First-principles data

atomic hydrogen (one atom) on freestanding 1L 1H-WS₂ with one vacancy in the top S sublayer
functional: rev-vdW-DF2 on r²SCAN+rVV10 geometries
remark: r2SCAN+rVV10 missed the one such barrier measured; partly strain, at r2SCAN+rVV10's lattice constant
energy at the highest point of the path through the sheet, relative to an adatom on the pristine sheet: 0.29 eV